First-principles data

C4H20Al4Cl2P2O6 [P-1]; DFT (LDA) (remark: doubtful); hole effective mass (harmonic mean over directions): 2.470 m₀